Relaxed structures from a DFT study of Cd on Zn's site at the intrinsic stacking fault on (111) in ZnS (F-43m)

They can include metastable forms and reference structures, such as a clean host or a free molecule. Learned potentials proposed many of the starting structures, and made any amorphous part.

A guest at one site (CdS96Zn95), relaxed in r2SCAN:
192
Lattice="11.4345 -6.6017 0 0 13.2034 0 0 0 24.9151" pbc="T T T"
S 5.718 -3.301 2.325
S 9.53 -3.297 2.326
S 3.813 -0.002 2.326
S 7.623 0.001 2.329
S 1.905 3.304 2.326
S 5.716 3.301 2.325
S 9.526 3.301 2.326
S 0 6.603 2.325
S 3.811 6.602 2.329
S 7.621 6.6 2.326
S 1.909 9.903 2.326
S 0 0.001 2.491
Zn 7.624 -4.401 3.103
Zn 1.93 -1.113 3.144
Zn 5.719 -1.101 3.107
Zn 9.529 -1.097 3.107
Zn 0 2.229 3.144
Zn 3.81 2.2 3.103
Zn 7.621 2.201 3.107
Zn 1.905 5.504 3.107
Zn 5.716 5.501 3.107
Zn 9.505 5.488 3.144
Zn 0 8.805 3.103
Zn 3.814 8.802 3.107
S 7.625 -4.401 5.438
S 5.72 -1.102 5.441
S 9.53 -1.096 5.44
S 3.81 2.2 5.437
S 7.62 2.2 5.441
S 1.905 5.506 5.441
S 5.715 5.5 5.441
S 0 8.805 5.437
S 3.815 8.802 5.441
S 1.919 -1.107 5.472
S 0 2.216 5.472
S 9.516 5.495 5.472
Zn 9.527 -5.5 6.225
Zn 3.824 -2.207 6.233
Zn 7.626 -2.201 6.216
Zn 1.907 1.102 6.225
Zn 5.715 1.099 6.216
Zn 9.528 1.105 6.216
Zn 0 4.417 6.233
Zn 3.808 4.401 6.216
Zn 7.61 4.395 6.233
Zn 1.907 7.706 6.216
Zn 5.72 7.7 6.216
Zn 0 11.002 6.225
S 7.624 -2.2 8.55
S 5.716 1.1 8.55
S 9.528 1.102 8.55
S 3.81 4.402 8.55
S 1.906 7.704 8.55
S 5.718 7.702 8.55
S 9.528 -5.5 8.557
S 3.817 -2.203 8.562
S 1.907 1.102 8.557
S 0 4.408 8.562
S 7.618 4.399 8.562
S 0 11.002 8.557
Zn 5.723 -3.303 9.336
Zn 9.529 -3.299 9.335
Zn 0 0.001 9.335
Zn 3.813 0 9.335
Zn 7.623 0.001 9.33
Zn 1.906 3.303 9.335
Zn 5.712 3.298 9.336
Zn 9.528 3.301 9.335
Zn 0 6.609 9.336
Zn 3.812 6.602 9.33
Zn 7.622 6.602 9.335
Zn 1.907 9.903 9.335
S 5.719 -3.301 11.672
S 9.528 -3.3 11.671
S 0 0.001 11.671
S 3.812 0.001 11.671
S 7.623 0.001 11.668
S 1.906 3.302 11.671
S 5.715 3.3 11.672
S 9.529 3.301 11.671
S 0 6.605 11.672
S 3.811 6.602 11.668
S 7.622 6.603 11.671
S 1.906 9.903 11.671
Zn 3.812 -2.2 12.449
Zn 0 4.402 12.449
Zn 7.623 4.402 12.449
Zn 9.529 -5.501 12.452
Zn 7.624 -2.199 12.453
Zn 1.906 1.101 12.452
Zn 5.718 1.1 12.453
Zn 9.527 1.101 12.453
Zn 3.811 4.403 12.453
Zn 1.907 7.703 12.453
Zn 5.716 7.702 12.453
Zn 0 11.004 12.452
S 9.529 -5.501 14.788
S 3.81 -2.199 14.784
S 7.622 -2.199 14.789
S 1.906 1.101 14.788
S 5.718 1.101 14.789
S 9.528 1.1 14.789
S 0 4.4 14.784
S 3.812 4.403 14.789
S 7.625 4.403 14.784
S 1.906 7.702 14.789
S 5.716 7.703 14.789
S 0 11.004 14.788
Zn 5.714 -3.298 15.561
Zn 9.529 -3.3 15.563
Zn 0 0.001 15.565
Zn 3.811 0 15.563
Zn 7.623 0.001 15.569
Zn 1.905 3.302 15.563
Zn 5.72 3.303 15.561
Zn 9.528 3.302 15.563
Zn 0 6.599 15.561
Zn 3.811 6.602 15.569
Zn 7.623 6.602 15.563
Zn 1.906 9.903 15.563
S 5.708 -3.295 17.892
S 9.528 -3.301 17.895
S 0 0.001 17.898
S 3.811 0.002 17.895
S 7.623 0.001 17.902
S 1.906 3.3 17.895
S 5.726 3.307 17.892
S 9.53 3.302 17.895
S 0 6.592 17.892
S 3.811 6.602 17.902
S 7.623 6.604 17.895
S 1.904 9.903 17.895
Zn 7.613 -4.395 18.657
Zn 1.906 -1.1 18.673
Zn 5.714 -1.097 18.676
Zn 9.528 -1.103 18.676
Zn 0 2.202 18.673
Zn 3.821 2.207 18.658
Zn 7.626 2.202 18.676
Zn 1.906 5.499 18.676
Zn 5.72 5.505 18.676
Zn 9.528 5.502 18.673
Zn 0 8.792 18.658
Zn 3.808 8.804 18.676
S 7.6 -4.387 20.985
S 1.903 -1.098 21.007
S 5.711 -1.095 21.01
S 9.527 -1.107 21.01
S 0 2.199 21.007
S 3.833 2.214 20.986
S 7.63 2.204 21.01
S 1.907 5.494 21.01
S 5.723 5.507 21.01
S 9.531 5.504 21.007
S 0 8.778 20.986
S 3.804 8.806 21.01
Zn 9.505 -5.487 21.75
Zn 0 10.976 21.75
Zn 3.808 -2.198 21.791
Zn 7.616 -2.196 21.786
Zn 1.93 1.115 21.75
Zn 5.724 1.106 21.786
Zn 9.529 1.093 21.786
Zn 0 4.398 21.791
Zn 3.819 4.405 21.786
Zn 7.627 4.404 21.791
Zn 1.905 7.695 21.786
Zn 5.71 7.707 21.786
S 9.397 -5.425 24.069
S 3.806 -2.197 24.127
S 7.601 -2.183 24.12
S 5.743 1.112 24.12
S 9.525 1.074 24.12
S 2.037 1.177 24.069
S 0 4.396 24.127
S 3.834 4.418 24.121
S 7.628 4.405 24.127
S 1.909 7.675 24.12
S 5.691 7.714 24.12
S 0 10.852 24.069
Zn 5.711 -3.296 24.906
Zn 9.506 -3.263 24.905
Cd 0 0.001 24.908
Zn 3.854 0.002 24.905
Zn 7.623 0.001 24.91
Zn 1.928 3.338 24.905
Zn 5.724 3.305 24.906
Zn 9.509 3.264 24.905
Zn 0 6.595 24.906
Zn 3.811 6.602 24.91
Zn 7.58 6.604 24.905
Zn 1.926 9.865 24.905
